Computed values

According to rev-vdW-DF2, a single N adatom on bare anatase TiO2(101) (remark: the same calculation in r2SCAN+rVV10 missed its lab check on barriers; it may desorb before it hops) has a hopping diffusion barrier in the second easiest direction of 2.560 eV. At the r2SCAN-D4//ωB97X-D3(BJ) level, the product complex (PC) for the ligand exchange WH(O)2Cl(g) + SiH4(g) → WH2(O)2(g) + SiH3Cl(g) (multiplicity: singlet) (remark: not checked against measurements) shows an enthalpy at 298 K relative to the separated reactants of 39.0 kJ/mol. According to r2SCAN+rVV10, the reaction O-VO(OiPr)2* + H → O-VO(OiPr)* + iPrOH (ligand's removal by a hydrogen atom; following O-H* + VO(OiPr)3 → O-VO(OiPr)2* + iPrOH; the grafted V is bonded to one O of the surface) on α-cristobalite SiO2(101) with 4.9 single Si-OH groups per nm² (slab model with a 1.63 nm² lateral cell) has a H-O distance at the transition state (a bond that the reaction forms) of 1.61 Å, a V-O distance at the transition state (a bond that the reaction breaks) of 1.78 Å and a lower bound on the transition state's imaginary frequency of 918 cm-1. At the LDA + Kubo-Greenwood on PBEsol geometries level, randomly placed Pd atoms on W sites in W (Im-3m) (12.0 per 100 lattice sites, atoms at rest, averaged over directions) shows a residual resistivity of 64.5 μΩ cm and a residual resistivity per defect concentration of 5.4 μΩ cm per % of sites. According to r²SCAN, an In atom (bonded to 6 O; 3.19 Å from the defect) at an O vacancy holding one H (charge +1; as H on metal; the missing O was bonded to 1 In and 2 Ga; nearest metals Ga at 1.9 Å, In at 2.3 Å, Ga at 2.5 Å, Ga at 2.8 Å and Ga at 3.5 Å) in amorphous indium-gallium oxide (1:2 In:Ga) (remark: such values missed their lab check, which had only other elements; a learned potential made the glass) has a quadrupole coupling C_Q of ¹¹⁵In of -226 MHz and a field-gradient asymmetry η of 0.52. According to PBEsol on r2SCAN geometries, antimony diffusion by exchange with a vacancy in rhodium silicide (Pnma, #62) (substitutional on the Si site, paired with a Si vacancy, b < a < c setting, chemical potentials limited by the elemental phases or spontaneous vacancy formation, competing compounds neglected) (remark: the same calculation in r2SCAN missed its lab check; diffusion in real samples may be far faster) has an activation energy of diffusion with equilibrium vacancies (Rh-rich) of 2.61 eV and an activation energy of diffusion with equilibrium vacancies (Si-rich) of 4.38 eV. According to PBEsol ΔSCF on HSE06 geometries, a Ga atom (bonded to 4 O at 1.79 to 1.92 Å; 2.3 Å from the defect's centre; 2.0 Å into the amorphous InGa3Zn2O8 from the interface) at an O vacancy with added 2 F (charge 0; 2.4 Å into the amorphous InGa3Zn2O8 from the interface) in a stack of amorphous HfO2 on amorphous InGa3Zn2O8 (remark: atoms' shifts narrowly missed their lab check; one small model of the interface) has a core-level Ga 2p binding-energy shift (relative to the mean line inside the amorphous InGa3Zn2O8 without the defect) of -0.15 eV, an initial-state part of the Ga 2p shift (relative to the mean line inside the amorphous InGa3Zn2O8 without the defect) of -0.15 eV and a final-state (screening) part of the Ga 2p shift (relative to the mean line inside the amorphous InGa3Zn2O8 without the defect) of 0.00 eV. According to rev-vdW-DF2, Al(CH3)2Cp adsorbed on Al/Cu-terminated η2-CuAl(001) (axes b < c < a) has a zero-point energy change on adsorption of 0 eV, a net Bader charge on the adsorbate of -0.32 e, a work function change on adsorption (one adsorbate per 1.23 nm²) of -0.28 eV and a highest harmonic wavenumber of the adsorbate of 3127 cm-1.